Computed values

[transition-state theory on HSE06-D3(BJ)//r²SCAN+rVV10 with a ωB97M-V cluster correction] α-cristobalite SiO2(101) with a single-silanol surface concentration of 4.9 × 10¹⁴ cm⁻², reaction O-AlEt(OH)* + H2O → O-Al(OH)2* + C2H6 (co-reactant's ligand exchange; following O-H* + AlEt3 → O-AlEt2* + C2H6 and then O-AlEt2* + H2O → O-AlEt(OH)* + C2H6; the grafted Al is bonded to one O and one OH of the surface), simulation cell of area 1.63 nm² (remark: r2SCAN+rVV10 missed its lab check on barriers): log10 of the rate constant of crossing the barrier in s⁻¹ (from the adsorbed state, 400 °C) = 2.2
[harmonic transition-state theory on optB88-vdW//rev-vdW-DF2] SiH2I2(ads) → SiHI2(ads) + H(ads) on WSi2(112) (tetragonal, Si termination, Br precoverage 6.4 nm⁻²), A = 1.24 nm² (remark: the same calculation in rev-vdW-DF2 missed its lab check on clean surfaces' barriers; the layer has a lower arrangement that the search missed; the surface itself rearranges; the layer rearranges into a higher form than its reference, and a lower one may exist): log10 of the reaction probability per collision from the gas (300 °C, if the layer doesn't block it) = -14.7
[r²SCAN with a full core hole] amorphous mixed oxide of indium, gallium and zinc in the atomic proportions 2:2:1, O atom (neighbours Ga at 1.86 Å (which has 4 O), Ga at 1.87 Å (4 O), In at 2.17 Å (6 O)), defect-free quenched configuration #8, spectral broadening 1 eV, measured ZnO peak used as the energy calibration standard (remark: not checked against measurements; a learned potential made the glass): peak cross-section of the O K-edge absorption (1st of 2 peaks) = 1.14 Mb, peak cross-section of the O K-edge absorption (2nd of 2 peaks) = 0.96 Mb
[PBEsol ΔSCF on HSE06 geometries] Si3N4/GaN (polar faces), N atom (bonded to 3 Ga at 1.81 to 1.89 Å; 2.7 Å from the defect's centre; 1.2 Å into the GaN from the interface at the N face (000-1) of GaN) at an N vacancy (charge +3; 3.3 Å into the GaN from the interface at the N face (000-1) of GaN) in a stack (remark: atoms' shifts narrowly missed their lab check; one small model of the interface; a final state kept from drawing electrons into an empty level): core-level N 1s binding-energy shift (relative to the same atom without the defect) = 1.49 eV, initial-state part of the N 1s shift (relative to the same atom without the defect) = 1.70 eV, final-state (screening) part of the N 1s shift (relative to the same atom without the defect) = -0.21 eV
[r²SCAN on HSE06 geometries] 3C-SiC [F-43m], B on C's site next to interstitial H, 3C polytype, charge +1, spin 1/2, about C2v symmetry, nucleus: C with 4 Si at 1.88 to 1.90 Å, 3.1 Å from the atom with the most spin, mean of 2 alike (remark: probably depends on the cell's size): net spin on the atom (in its Voronoi cell) = 0.064 electrons
[rev-vdW-DF2] reaction Ti(CH3)Cl3* → Ti(CH2)Cl3* + H* on Al-terminated γ-TiAl(110) precovered with 8.8 H per nm², A = 1.37 nm² (remark: this method missed its lab check on clean surfaces' barriers): activation barrier from the adsorbed reactant = 1.29 eV, energy of the transition state relative to the gas-phase reactant = -1.13 eV, energy of the transition state less that on the clean surface, both relative to the gas = -0.19 eV
[r²SCAN+rVV10//rev-vdW-DF2] the reaction cyclo[C(CH2CH2)CHCHCHCH]* → cyclo[C(CH2CH)CHCHCHCH]* + H* on Ir(100) (remark: not checked against measurements): reaction energy (each species adsorbed separately) = -0.61 eV
[DFT-HSE06] O-site vacancy in 5:1 In:Nb amorphous oxide (cation atomic ratio), O environment 2In + 1Nb, 3-site mean (remark: a learned potential made the glass; not checked against measurements; the RPA puts such levels lower in energy; single trapped electrons weren't searched, and may be lower in hybrids; some of its traps are shallow in r2SCAN, and may ionise in a larger cell; at some sites another trap is over 1 eV lower): transition level below conduction band (+2/0) = -0.18 eV, transition level below conduction band (+2/0, after any downhill hop at each charge) = -0.11 eV
[DFT-HSE06] near-interface V_O plus F for Al2O3 on As-terminated In0.5Ga0.5As(001), a-Al2O3, 1.8 Å from interface 1 = upper As-terminated In0.5Ga0.5As(001) surface in contact with Al2O3 (remark: one site in one model; one charge is only metastable; the glass itself may hold the carrier; this method missed its lab check): transition level above valence band of In0.5Ga0.5As (+1/0) = 0.55 eV
[harmonic transition-state theory on RPBE//rev-vdW-DF2] the reaction NiCp2* → Ni(Cp)* + (Cp)* on Ni/Si-terminated NiSi(111) precovered with 3.9 I per nm², 1.54 nm² cell (remark: the layer rearranges into a higher form than its reference, and a lower one may exist; DFT didn't follow the whole path; may be too fast, as any rise to the separated fragments isn't counted; the reactant is unbound in this method, so this means little): log10 of the forward rate constant in s⁻¹ (200 °C) = -6.3, log10 of the forward rate constant in s⁻¹ (300 °C) = -3.0, log10 of the forward rate constant in s⁻¹ (400 °C) = -0.6
[RPBE] a single Au adatom on Ti(0001) under 1.5% of biaxial compression (remark: not checked against measurements): hopping diffusion barrier in the easiest direction = 0.084 eV
[LAK on r²SCAN geometries] underdense amorphous InGaZnO4 of density 5.24 g/cm³, O atom (neighbours Ga at 1.79 Å (which has 3 O), Zn at 2.03 Å (4 O), In at 2.14 Å (3 O); 2.65 Å from the defect) at an O vacancy holding one H (charge 0; as H on metal; the missing O was bonded to 2 Ga and 1 Zn; nearest metals Ga at 1.8 Å, Ga at 1.8 Å, In at 3.0 Å, Zn at 3.1 Å and Zn at 4.0 Å) (remark: not checked against measurements; a learned potential made the glass; this form is never the stable one in HSE06): isotropic ¹⁷O hyperfine coupling = -47.8 MHz, principal ¹⁷O hyperfine value (smallest in size) = -38.2 MHz, principal ¹⁷O hyperfine value (middle in size) = -38.4 MHz, principal ¹⁷O hyperfine value (largest in size) = -66.9 MHz
[DD-PBE0] one Cl atom replacing one O atom in amorphous In-Ga-Zn oxide (In:Ga:Zn atomic ratio 2:1:1), in place of an O atom that had two Ga neighbors at 1.83 and 1.84 Å and one Zn neighbor at 2.03 Å (remark: a learned potential made the glass; not checked against measurements; one site in one model; one of its charges may have a lower form): transition level below conduction band (+1/-1) = -0.55 eV
[ωB97M-V/SMD//B3LYP-D4] Ta–N bond-breaking step in wet etching of surface-oxidized tantalum nitride by aqueous H2O2 (TaO(OH)2-NHTaO(OH)2 cluster, no O–O scission), 3 additional explicit water molecules, 1 M etchant, pathway in which the metal first binds the incoming group (remark: this method missed its lab check; includes the metal's uptake of water; the metal may hold too few waters; forms with a further bridge, which can be much lower, were left out): electronic energy of the product complex relative to the separated reactants = -260.8 kJ/mol
[HSE06-D3(BJ)//r²SCAN+rVV10] Si(100)(2×1) with two H atoms per dimer (one on each Si), etch step (*Si)2(*SiH)Si• + CHF3(g) → (*Si)2(*SiH)SiF + CHF2(g) (the dangling bond taking F from CHF3), in-plane cell area of 1.18 nm² (remark: this method missed its lab check on barriers; semilocal DFT tends to lower or remove radicals' barriers): activation barrier (from the adsorbed state) = 1.44 eV, transition-state energy (relative to the separated reactants) = 1.28 eV, reverse barrier (from the adsorbed products) = 1.65 eV, overall barrier (largest rise from any state to a later one, desorption included) = 1.44 eV
[DFT-r2SCAN] Nb4N3 [I4/mmm], diffusion of interstitial lithium: Bader charge of Li (at the transition state) = 0.80 e, magnetic moment of Li (at the transition state) = 0 μB, relaxation volume (at the transition state) = 9.8 Å³, shortest Li-N distance (at the transition state) = 1.71 Å, shortest Li-Nb distance (at the transition state) = 2.05 Å
[LAK on r²SCAN geometries] amorphous indium-gallium oxide (2:1 In:Ga), O atom (bonded to 3 In; 2.70 Å from the defect) at interstitial H (charge -1; as a hydroxyl; nearest metals In at 2.6 Å, In at 2.8 Å, In at 2.8 Å, In at 2.8 Å and Ga at 2.8 Å) (remark: such values missed their lab check; a learned potential made the glass; metals trap two of the electrons, and in HSE06 such forms are almost never as stable as charge +1; includes a lasting rearrangement of the glass): quadrupole coupling C_Q of ¹⁷O = 5.12 MHz
[DFT-r2SCAN] VSi2 (vanadium disilicide) [P6222], phosphorus interstitial (P(i)), lowest-energy site, P coordinated by 4 Si and 4 V: Bader charge of P = -2.35 e, Bader volume of P = 17.5 Å³
[r²SCAN with HSE06 band edges] B-niobium(V) oxide, barium at the niobium position (BaNb), optimal growth conditions for doping, Ba at -6.75 eV and Nb at -7.36 eV on a chemical-potential scale where the pure elements are 0 (remark: not converged with the cell's size; not checked against measurements): formation energy with Fermi level at valence band top (charge +3) = 1.85 eV, formation energy with Fermi level at valence band top (charge +2) = 3.67 eV, formation energy with Fermi level at valence band top (charge +1) = 4.48 eV, formation energy with Fermi level at valence band top (charge 0) = 5.88 eV, formation energy with Fermi level at valence band top (charge -1) = 7.68 eV, formation energy with Fermi level at valence band top (charge -2) = 10.33 eV
[LAK on r²SCAN geometries] amorphous mixed oxide of indium, gallium and zinc in the atomic proportions 1:3:2, Ga atom (bonded to 5 O; 2.43 Å from the defect) at an O vacancy (charge +2; the missing O was bonded to 1 In and 2 Ga; nearest metals In at 2.2 Å, Ga at 2.4 Å, Ga at 2.8 Å, Ga at 2.9 Å and Zn at 3.0 Å) (remark: such values missed their lab check; a learned potential made the glass): quadrupole coupling C_Q of ⁷¹Ga = 22.9 MHz
[HSE06 on r²SCAN geometries] amorphous indium-gallium oxide (1:5 In:Ga), Ga atom (bonded to 4 O; 3.79 Å from the defect) at an O vacancy (charge +2; the missing O was bonded to 3 Ga; nearest metals Ga at 1.8 Å, Ga at 1.9 Å, Ga at 3.3 Å, Ga at 3.5 Å and Ga at 3.6 Å) (remark: such values missed their lab check; a learned potential made the glass; includes a lasting rearrangement of the glass): quadrupole coupling C_Q of ⁷¹Ga = 24.6 MHz
[r²SCAN on HSE06 geometries] beta-Ga2O3 [C2/m], Ti on Ga's site next to interstitial H, charge +1, spin 1/2, on the Ga site with 6 O at a mean 2.00 Å, about C1 symmetry, nucleus: Ga with 4 O at 1.83 to 1.88 Å, 3.46 Å from the atom with the most spin: quadrupole coupling eQVzz/h of ⁶⁹Ga = 17.1 MHz, net spin on the atom (in its Voronoi cell) = 0.002 electrons
[r²SCAN on r²SCAN+rVV10 geometries] hydroxylated α-Al2O3(0001), with 5.1 terminal OH and 5.1 bridging OH per nm², O atom (bonded to H and C, and to Al of the surface; donating an H bond to O) of intact adsorbed MeOH, coverage 0.73 per nm² (remark: a bond of the surface opens): Bader charge of O (ground state) = -1.29 e, Bader charge of O (with the core hole, counting its charge) = -0.81 e, adsorbate's gain of Bader electrons with the core hole (which overstates the charge transfer) = 0.17
[PBEsol on r²SCAN geometries] initially bare GaAs(110), then modified (added Cl: 3.0 per nm²), recoil ejection of GaCl from the surface, kick along the outward normal to the group GaCl as a whole with ligands that it shared with its neighbours, which has 3 Ga-As and 1 Cl-Ga bonds to the surface and whose Ga lies 1.91 Å below the highest atom, 1.35 nm² cell at 0 K (remark: not checked against measurements): frozen-atom removal energy (to take neutral GaCl far away with every atom frozen) = 4.92 eV